First-principles data

Within transition-state theory on HSE06-D3(BJ)//r2SCAN+rVV10, SiH4 adsorbed on methylated amorphous SiO2 (a model of SiOCH), with 2.8 Si-CH3 and 1.4 OH per nm² (1.45 nm² cell) (remark: not checked against measurements; one patch of a glass that a learned potential made; the slab may have a lower form) is found to have an Arrhenius activation energy E$_{a}$,des for desorption of the intact molecule, T = 250 °C of 0.28 eV, a log10[k$_{des}$,mol (s⁻¹)] at 150 °C of 10.5, a log10[k$_{des}$,mol (s⁻¹)] at 250 °C of 11.1, a log10[k$_{des}$,mol (s⁻¹)] at 350 °C of 11.6 and a log10[k$_{des}$,mol (s⁻¹)] at 450 °C of 11.8.

An N atom (bonded to 2 C and Zr; one of 2 alike) of intact adsorbed Zr(NMe2)4 on hydroxylated (-111) surface of monoclinic HfO$_{2}$ with 2.3 terminal and 2.3 bridging OH groups per nm² (θ = 0.76 nm⁻²) was studied in r2SCAN ΔSCF on r2SCAN+rVV10 geometries (remark: its lab check passed, but had no case like this; at best metastable, as a reacted form is lower), where its N 1s binding energy (referenced to the vacuum level of the adsorbate-free surface, calibrated to one measured line) equals 402.67 eV.

An yttrium-for-aluminum substitution in alpha-aluminium oxide (R-3c) (charge +1, spin 1/2, about C1 symmetry, nucleus: O with 4 Al at 1.84 to 1.98 Å, 2.71 Å from the atom with the most spin) was studied in HSE06 hybrid DFT, where its smallest-magnitude principal value of the ¹⁷O hyperfine tensor equals 1.94 MHz, its ¹⁷O HFC principal value A$_{ii}$ (second largest in magnitude) equals 1.95 MHz, its oxygen-17 hyperfine interaction tensor eigenvalue farthest from zero equals -13.9 MHz and its core-polarization contribution to the ¹⁷O isotropic hyperfine coupling constant equals 4.15 MHz.

Within LAK on r2SCAN geometries, an O atom (bonded to 4 Zn; 2.73 Å from the defect) at interstitial H (charge +1; as a hydroxyl; nearest metals Zn at 2.4 Å, Zn at 2.6 Å, Zn at 2.6 Å, Zn at 2.6 Å and Zn at 2.7 Å) in gallium zinc oxide (amorphous, 1 Ga per 5 Zn) (remark: such values missed their lab check; a learned potential made the glass; the sign means little, as η is near 1) is found to have a ¹⁷O quadrupolar coupling constant C_Q of -1.33 MHz.

Within r2SCAN meta-GGA, an O atom (of a hydroxyl; neighbours Ga at 1.92 Å (which has 4 O), In at 2.21 Å (6 O), Zn at 2.29 Å (5 O); H at 0.982 Å; 0.98 Å from the defect) at interstitial H (charge +1; as a hydroxyl; nearest metals Zn at 2.2 Å, Ga at 2.3 Å, In at 2.4 Å, In at 2.6 Å and Zn at 2.7 Å) in non-crystalline InGaZnO$_{4}$ (remark: not checked against measurements; a learned potential made the glass; without the cell's charged background, about 0.2 eV higher per unit of positive charge; with the core hole its sign may differ) is found to have an initial-state O 1s core-level binding energy shift relative to the O average in the defect-free film of 1.36 eV and a change in the atom's initial-state O 1s binding energy on introducing the defect of 1.72 eV.

The reaction Hf* + 4 F* + Hacac(g) → HfF3(acac)(g) + HF(g) at the added Hf atom (originally bonded to 6 F) on HfF4(100) with one added HfF4 unit (1.52 nm² cell) was studied in rev-vdW-DF2//r2SCAN+rVV10 (remark: r2SCAN+rVV10 missed its lab check on which materials etch), where its overall reaction energy per atom removed equals 1.21 eV.

the gas-phase reaction CFCOH → CHF + CO was studied in CCSD(T)//PBE0-D3(BJ) (remark: not checked against measurements), where its reaction enthalpy at 298 K equals 36.2 kJ mol⁻¹.

gaseous TiCl2(NEtMe)⁻ (triplet, anion of: dichloro(ethylmethylamido)titanium) was studied in ωB97X-D3(BJ), where its stockholder (Hirshfeld) charge on Ti equals 0.17 e, its q$_{Hirshfeld}$ per Cl atom equals -0.40 e, its net charge on the NEtMe moiety from Hirshfeld population analysis equals -0.36 e, its Hirshfeld spin population on the Ti atom equals 1.84, its Hirshfeld spin population on each Cl atom equals 0.03 and its NEtMe spin population (Hirshfeld) equals 0.10.

Within r2SCAN on r2SCAN+rVV10 geometries, an O atom (bonded to S, and to 2 Cu of the surface) of intact adsorbed SO2 on clean (111) surface of copper (θ = 1.14 nm⁻²) is found to have a Bader charge on O in the ground state of -1.20 e, a Q$_{Bader}$ of O (final state, incl. core-hole charge) of -0.78 e and a screening electrons gained by the adsorbate with the core hole (Bader count, which overstates charge transfer) of 0.74.

the gas-phase dissociation AlH2(iPr)⁻ → AlH2 + iPr⁻ was studied in ωB97M-V//ωB97X-D3(BJ) (remark: not checked against measurements), where its energy of dissociation at 0 K equals 3.57 eV.

polar orthorhombic (Pca21) ZrO2 with Ti on 25% of the cation sites (stress-free, one quasi-random Zr24Ti8O64 cell, uniform polarization reversal with the polar and spacer layers swapping roles) was studied in r2SCAN meta-GGA (remark: not checked against measurements), where its polarization switching barrier equals 2.2 meV per formula unit, its relative energy of the reversed state (initial state = 0, dopants not redistributed) equals -15.5 meV per formula unit and its half the switched polarization along c equals 27.6 μC cm⁻².

Within r2SCAN-D4//ωB97X-D3(BJ), the gas-phase dissociative ionization e⁻ + InCl2(dmp) → InCl(dmp) + Cl⁺ + 2 e⁻ (dmp: 3-dimethylaminopropyl) (remark: not checked against measurements) is found to have a thermodynamic energy threshold E$_{thr}$ at 0 K of 17.16 eV.

Within PBEsol on HSE06 geometries, a pair made of an interstitial hydrogen atom and an interstitial hydrogen atom in rutile (titania) (charge +1, spin 1/2, about C1 symmetry, nucleus: Ti with 6 O at 1.87 to 2.03 Å, 2.87 Å from the atom with the most spin) (remark: not checked against measurements; this charge is never the stable one) is found to have a C$_{Q}$(⁴⁷Ti) of 17.5 MHz.

YRh$_{2}$Si (P6$_{3}$/mmc) (r2SCAN-relaxed structure) was studied in r2SCAN + SOC + Boltzmann transport with a constant relaxation time (remark: the same calculation in r2SCAN missed its lab check on Hall coefficients for a constant mean free path; a component's sign depends on the scattering that is assumed; so anisotropic that a polycrystal's value can lie far from the mean), where its 295 K ordinary Hall coeff. (low field, B along a, − for electrons, + for holes) equals 6.96 ×10⁻¹⁰ m³/C, its low-field ordinary Hall coefficient R$_{H}$ at 295 K for B ∥ c equals 17.8 ×10⁻¹⁰ m³/C and its directional mean of the ordinary Hall coefficient for ω$_{cτ}$ ≪ 1 at 295 K (R$_{H}$ < 0 for electrons) equals 10.6 ×10⁻¹⁰ m³/C.

Within ωB97M(2) with measured sublimation enthalpies, the reaction IrCp(CO)2(g) + 1/2 CH3CH2OH(g) → Ir(s) + CpH(g) + 1/2 CH3CHO(g) + 2 CO(g) (remark: the same calculation in ωB97M-V missed its lab check) is found to have a ΔH$_{rxn}$(298 K) of 1.94 eV.

Within harmonic transition-state theory on r2SCAN+rVV10//rev-vdW-DF2, the reaction SiHN(C(CH3)(NCH3))(CH3)* → SiN(C(CH3)(NCH3))(CH3)* + H* on Sc/Si-terminated ScSi(010) (axes c < a < b) (remark: the same calculation in rev-vdW-DF2 missed its lab check on barriers; the program warned about an electronic state) is found to have a log10(k$_{f}$/s⁻¹) at 200 °C of 9.1, a log10(k$_{f}$/s⁻¹) at 300 °C of 9.9, a log10(k$_{f}$/s⁻¹) at 400 °C of 10.4 and a log10 of the backward rate constant in site⁻¹ s⁻¹ at 300 °C and unit coverages of 7.5.

a free-standing ZrO$_{2}$ slab (parent phase: tetragonal P42/nmc, orientation: (110), cation layers: 12) (indices defined for lattice constants 3.6, 3.6, 5.2 Å, nothing adsorbed) was studied in LDA on r2SCAN+rVV10 geometries (remark: not checked against measurements), where its E$_{rel}$ of the parent crystal (reference: bulk monoclinic P21/c) equals 54.7 meV per cation.

An In atom (bonded to 6 O; 3.13 Å from the defect) at interstitial H (charge -1; as H on metal; nearest metals Ga at 1.6 Å, Ga at 2.0 Å, Ga at 2.4 Å, In at 3.1 Å and Ga at 3.2 Å) in indium gallium oxide (amorphous, 1 In per 5 Ga) was studied in HSE06 on r2SCAN geometries (remark: such values missed their lab check, which had only other elements; a learned potential made the glass; usually not the lowest form at this charge), where its ¹¹⁵In quadrupolar coupling constant C_Q equals 148 MHz.

Within rev-vdW-DF2, CH$_{2}$N(a) → CH$_{2}$(a) + N(a) on the Si-terminated (111) face of NiSi$_{2}$ is found to have a carbon-nitrogen distance in the activated complex (bond being broken) of 2.60 Å, a ν$_{imag}$ of the transition state (magnitude, slab frozen) of 140 1/cm, a q$_{ads}$(TS), net Bader charge of -2.47 e and a ZPE correction to the forward barrier of -0.10 eV.

A surface Si atom (bonded to 3 Si, and to Ru of the adsorbate; 3.0 Å below the adsorbate-free surface's top heavy atom) beside reacted RuO4 (split into O2Ru (on Si) and 2 × O (on Si)) on Si(100)-(2×1), with one OH and one H on each dimer, and every OH on the same side of the row (coverage 0.85 per nm²) was studied in r2SCAN+rVV10 (remark: other products may be lower), where its lower end of the Si–Si bond-length range equals 2.27 Å, its largest bonded Si–Si distance equals 2.35 Å and its r(Si_surf–Ru_ads) equals 2.27 Å.

Within r2SCAN+rVV10, a (001) superlattice composed of the perovskites SrTiO$_{3}$ and BaTiO$_{3}$ (1 and 1 cation planes in turn, stress-free, space group Cm, pseudocubic axes a ≤ b) (remark: this method missed its lab check; the cell is polar, so this may be a frozen ferroelectric's response; omits the quantum motion that keeps real SrTiO3 non-polar) is found to have a soft phonon frequency for polarization along a of 104 1/cm, a soft phonon frequency for polarization along b of 104 1/cm, a frequency of the soft mode polarized along c of 139 1/cm, an a-axis soft-mode contribution normalized to the a-axis ionic dielectric constant of 0.15, a relative weight of the soft mode in the phonon part of the permittivity (E ∥ b) of 0.15 and a soft-mode fraction of the ionic dielectric tensor component ε$_{ion}$,cc of 0.66.

Within rev-vdW-DF2//r2SCAN+rVV10, the reaction BH2* → BH* + H* (decomposition of an adsorbed fragment; the group's H moves to a surface Ge atom that is two bonds from its site, and its B atom bonds to a surface Ge atom that is bonded to its site) at the two atoms of one dimer (Ge-BH2 and Ge-H) on otherwise clean Ge(001)-2×1, strained by −3.0% in its plane (2.41 nm² cell) (remark: not checked against measurements; the surface rearranged as it relaxed) is found to have a reaction energy (negative = exothermic) of 0.64 eV.

Within DFT (PBEsol), N-substituted o-Hf$_{0.5}$Zr$_{0.5}$O$_{2}$ (Pca2₁, polar) with N on 3.12% of anion sites and compensating vacancies on 1.56% of O sites (cell and ions relaxed to zero stress, single Hf$_{16}$Zr$_{16}$O$_{61}$N$_{2}$ SQS cell, single-domain state, 1 along the long axis, 3 along P measured from the fluorite phase) (remark: not checked against measurements) is found to have a piezoelectric strain coefficient d$_{33}$ of -1.4 pm/V, a piezoelectric strain coefficient d$_{31}$ of -1.9 pm/V, a piezoelectric strain coefficient d$_{32}$ of -2.4 pm/V, a piezoelectric strain coefficient d$_{15}$ of -2.1 pm/V, a piezoelectric strain coefficient d$_{24}$ of 8.6 pm/V and a clamped-film piezoelectric coefficient d33,f along c of -2.85 pm/V.

the reaction Zr(N(CH3)2)4* + H* → Zr(N(CH3)2)3* + HN(CH3)2* on Si-terminated ZrSi2(021) (axes c < a < b) was studied in harmonic transition-state theory on optB88-vdW//rev-vdW-DF2 (remark: the same calculation in rev-vdW-DF2 missed its lab check on barriers; the saddle is only one stage's, and another may be higher; a much lower path may exist; DFT didn't follow the whole path), where its lg(k$_{f}$/s⁻¹) at 200 °C, site-normalised, unit coverages equals 0.2, its lg(k$_{f}$/s⁻¹) at 300 °C, site-normalised, unit coverages equals 2.7, its lg(k$_{f}$/s⁻¹) at 400 °C, site-normalised, unit coverages equals 4.4 and its log10 of the backward rate constant in site⁻¹ s⁻¹ at 300 °C and unit coverages equals 3.1.

Within PBEsol + Boltzmann transport with a constant relaxation time, YNiC$_{2}$ (Amm2) (structure optimized with r2SCAN, axes chosen so that c > b > a) (remark: the same calculation in r2SCAN missed its lab check on Hall coefficients for a constant mean free path; the lattice has imaginary phonons at 295 K in one or more functionals; a component's sign depends on the scattering that is assumed; so anisotropic that a polycrystal's value can lie far from the mean) is found to have a 295 K ordinary Hall coeff. (low field, B along a, − for electrons, + for holes) of 27.8 ×10⁻¹⁰ m³/C, an ordinary Hall coefficient for B ∥ b and ω$_{cτ}$ ≪ 1 at 295 K (R$_{H}$ < 0 for electrons) of 1.22 ×10⁻¹⁰ m³/C, a low-field ordinary Hall coefficient R$_{H}$ at 295 K for B ∥ c of 1.04 ×10⁻¹⁰ m³/C and a directional mean of the ordinary Hall coefficient for ω$_{cτ}$ ≪ 1 at 295 K (R$_{H}$ < 0 for electrons) of 10.0 ×10⁻¹⁰ m³/C.

a single Au adatom on Ru(0001), with a quarter layer of O in hcp hollows (2×2) (no reaction with the surface) was studied in r2SCAN+rVV10 (remark: this method missed its lab check; the slab's magnetism may be an artefact), where its adsorption energy relative to the isolated gas-phase atom (positive = exothermic) equals 3.22 eV.

Within B3LYP-D4/C-PCM with no outer waters, the triply charged cation [Ir(NH$_{3}$)$_{2}$(H$_{2}$O)$_{4}$]³⁺ in water (singlet state, octahedral geometry) is found to have a max. harmonic vib. freq. of 3774 1/cm.

A carbon-for-oxygen substitution in beta-gallia (C2/m) (C relaxed to an interstitial-like position beside the vacated threefold O site (two tetrahedrally coordinated Ga neighbors), charge state +4, defects at 1×10²⁰ cm⁻³, phonon-carrier scattering not included) was studied in PBEsol (partly with r2SCAN force constants) + T-matrix and Boltzmann transport (remark: the same calculation in r2SCAN missed its lab check on dopants that give free carriers; the defect's scattering is probably a little low; rough, as an atom is too loosely held to be harmonic), where its average phonon-defect scattering rate at 1.5 THz equals 250 ns⁻¹, its average phonon-defect scattering rate at 2 THz equals 230 ns⁻¹, its average phonon-defect scattering rate at 3 THz equals 280 ns⁻¹, its average phonon-defect scattering rate at 4 THz equals 230 ns⁻¹ and its average phonon-defect scattering rate at 6 THz equals 230 ns⁻¹.

An O atom (bonded to 2 In, 1 Ga and 1 Zn; 3.86 Å from the defect) at interstitial H (charge -1; as a hydroxyl; nearest metals In at 2.6 Å, In at 2.7 Å, Zn at 2.8 Å, Ga at 2.8 Å and Zn at 3.2 Å) in In-Ga-Zn oxide (amorphous, 2:1:1 metal atomic ratio) was studied in LAK on r2SCAN geometries (remark: such values missed their lab check; a learned potential made the glass; it may ionize in a larger cell; metals trap two of the electrons, and in HSE06 such forms are almost never as stable as charge +1; the sign means little, as η is near 1), where its ¹⁷O quadrupolar coupling constant C_Q equals -2.21 MHz.

Within r2SCAN+rVV10//rev-vdW-DF2, Rh(C2H4)2Cp adsorbed on Si-terminated MnP-type RhSi(011) (axes b < a < c) (remark: the same calculation in rev-vdW-DF2 missed its lab check on binding energies) is found to have a ΔG of adsorption at 200 °C and a pressure of 10 Pa, harmonic adsorbate model of 0.30 eV, a ΔG of adsorption at 300 °C and a pressure of 10 Pa, harmonic adsorbate model of 0.58 eV and a ΔG of adsorption at 400 °C and a pressure of 10 Pa, harmonic adsorbate model of 0.86 eV.

Within DFT-LDA, Gd–Ge co-doped polar o-phase ZrO$_{2}$ (Pca2_1) with Gd on 12.5% and Ge on 6.25% of cation sites, compensated by vacancies on 3.12% of O sites (cell and ions relaxed to zero stress, single Zr$_{26}$Gd$_{4}$Ge$_{2}$O$_{62}$ SQS cell, single-domain state, 1 along the long axis, 3 along P measured from the fluorite phase) (remark: not checked against measurements; the polar phase is strongly distorted) is found to have a piezoelectric tensor element e31 of 0.65 C/m2, a piezoelectric tensor element e32 of -0.63 C/m2, a piezoelectric tensor element e15 of 0.18 C/m2 and a piezoelectric tensor element e24 of 0.77 C/m2.

the gas-phase reaction ScCp2(OtBu) → ScCp2 + OtBu was studied in a collision-limit estimate on CCSD(T)//PBE0-D3(BJ) (remark: not checked against measurements), where its upper-bound log10 k(p→∞) at 200 °C, with k in s⁻¹ equals -31.8, its upper-bound log10 k(p→∞) at 300 °C, with k in s⁻¹ equals -22.8 and its upper-bound log10 k(p→∞) at 400 °C, with k in s⁻¹ equals -16.5.